Computed values

With BLYP, we obtain for SnPd6As [C2/m] an average DOS within approximately ±0.4 eV of the Fermi level of 0.525 states/eV per atom. With r2SCAN, we obtain for NbSc2Ba3O9 [P-3m1] an average DOS within approximately ±0.4 eV of the Fermi level of 0.547 states/eV per atom. With HSE06, we obtain for Pb substituting for Sn in SrLa2Sn2 [P4/mbm] (1 in 12) an average DOS within approximately ±0.4 eV of the Fermi level of 0.551 states/eV per atom. With r2SCAN, we obtain for a Se dopant on a Te site (SeTe) in kotulskite (palladium monotelluride) (sublattice concentration 1/16) an average DOS within approximately ±0.4 eV of the Fermi level of 0.498 states/eV per atom. With optB88-vdW, we obtain for Bi substituting for W (site 2 of 3) in NbW3Se4Te4 [P3m1] (1 in 9) an average DOS within approximately ±0.4 eV of the Fermi level of 0.391 states/eV per atom. Calculations on NiZnAl4 [I41/amd] with BEEF-vdW yield an average DOS within approximately ±0.4 eV of the Fermi level of 0.303 states/eV per atom. With AM05+U, we obtain for a neutral missing Y atom (VY) in Cu3YO4 [Pm-3n] (32-atom supercell) an average DOS within approximately ±0.4 eV of the Fermi level of 0.421 states/eV per atom. With HSE06, we obtain for a neutral B interstitial defect (B_i) in CuCa4 [P-1] (30-atom supercell) an average DOS within approximately ±0.4 eV of the Fermi level of 0.727 states/eV per atom. Calculations on a Sb dopant on a Si site (SbSi) (site 5 of 10) in Si5C [Cm] (x_Sb = 10%) with r2SCAN-L yield an average DOS within approximately ±0.4 eV of the Fermi level of 0.199 states/eV per atom. Calculations on La8SiSb5 [I-4] with TM yield an average DOS within approximately ±0.4 eV of the Fermi level of 0.889 states/eV per atom. With optPBE-vdW, we obtain for a neutral missing Ti atom (VTi) (6-fold site) in CuTi10Sb5 [C2] (32-atom supercell) an average DOS within approximately ±0.4 eV of the Fermi level of 1.089 states/eV per atom. Calculations on a Cr dopant on a Hf site (CrHf) in hexagonal hafnium diboride (x_Cr = 12.5%) with AM05 yield an average DOS within approximately ±0.4 eV of the Fermi level of 0.212 states/eV per atom. With GAM, we obtain for CaCoS2 [Pmmn] an average DOS within approximately ±0.4 eV of the Fermi level of 0.586 states/eV per atom. Calculations on Ti4P3 [I-43d] with r2SCAN+SOC yield an average DOS within approximately ±0.4 eV of the Fermi level of 0.664 states/eV per atom. With vdW-DF3-opt1, we obtain for Mg4ScRh5 [P4/mmm] an average DOS within approximately ±0.4 eV of the Fermi level of 0.572 states/eV per atom. With PBEsol, we obtain for Sc3Si [Pnma] an average DOS within approximately ±0.4 eV of the Fermi level of 1.268 states/eV per atom. Calculations on a Ga dopant on an Al site (GaAl) (site 2 of 3) in Al6Fe [Cmcm] (sublattice concentration 1/24) with LDA yield an average DOS within approximately ±0.4 eV of the Fermi level of 0.344 states/eV per atom. Calculations on Ba6Ag5Ga [C2/m] with HSE06 yield an average DOS within approximately ±0.4 eV of the Fermi level of 0.686 states/eV per atom. Calculations on a Zn dopant on a Pd site (ZnPd) (next to 4 Pd and 8 Pt) in Pd3Pt4Ir [C2/m] (sublattice concentration 1/12) with PBEsol yield an average DOS within approximately ±0.4 eV of the Fermi level of 1.343 states/eV per atom. With PBEsol, we obtain for a neutral missing Si atom (VSi) in ZnPt2CaSi [P4/nmm] (30-atom supercell) an average DOS within approximately ±0.4 eV of the Fermi level of 0.435 states/eV per atom. With PBEsol, we obtain for Sn substituting for Ga in Ta2GaC MAX phase [P63/mmc] (1 in 8) an average DOS within approximately ±0.4 eV of the Fermi level of 0.366 states/eV per atom. Calculations on neutral vanadium on the Zn site (next to 2 Cu, 2 V and 8 Zn) in Zn6CuV [P4/mmm] (32-atom supercell) with r2SCAN yield an average DOS within approximately ±0.4 eV of the Fermi level of 0.417 states/eV per atom. Calculations on LiMgPdSn [F-43m] with MS2 yield an average DOS within approximately ±0.4 eV of the Fermi level of 0.264 states/eV per atom. Calculations on an Au dopant on a Pt site (AuPt) (9-fold site) in NiPt2HfSi4 [Pm] (sublattice concentration 1/8) with r2SCAN yield an average DOS within approximately ±0.4 eV of the Fermi level of 0.335 states/eV per atom. With r2SCAN+rVV10, we obtain for Mg5Rh6Cu [C2/m] an average DOS within approximately ±0.4 eV of the Fermi level of 0.799 states/eV per atom. Calculations on a neutral missing Nb atom (VNb) (13-fold site) in Nb2Te [P4/nmm] (24-atom supercell) with LDA yield an average DOS within approximately ±0.4 eV of the Fermi level of 0.660 states/eV per atom. With LDA, we obtain for a Br dopant on a Se site (BrSe) (site 2 of 2) in La8GeSe4S3 [R-3m] (x_Br = 25%) an average DOS within approximately ±0.4 eV of the Fermi level of 0.406 states/eV per atom. With BEEF-vdW, we obtain for neutral Co on the Al site (CoAl) (next to 6 Al, 4 Co, 2 Ni and 2 Rh) in Al6Ni3Co2Rh [Amm2] (24-atom supercell) an average DOS within approximately ±0.4 eV of the Fermi level of 0.588 states/eV per atom, a near-E_F spin polarization of -20.07 %, a total spin moment per cell of 4.52 μB and a maximum site-projected spin moment of 1.694 μB. Calculations on ScRuNiSi2 [I-4m2] with OFR2 yield an average DOS within approximately ±0.4 eV of the Fermi level of 0.473 states/eV per atom. Calculations on a Zr dopant on a Ca site (ZrCa) in Pd6YCa [P4/mmm] (sublattice concentration 1/4) with HSE06 yield an average DOS within approximately ±0.4 eV of the Fermi level of 0.344 states/eV per atom. Calculations on a Cl dopant on a Br site (ClBr) (next to 3 Mn) in FeMnBr4 [R-3m] (sublattice concentration 1/16) with rVV10 (remark: doubtful) yield an average DOS within approximately ±0.4 eV of the Fermi level of 0.443 states/eV per atom. With BEEF-vdW, we obtain for a Se dopant on a Te site (SeTe) in La2NTe [Cccm] (sublattice concentration 1/8) an average DOS within approximately ±0.4 eV of the Fermi level of 0.548 states/eV per atom.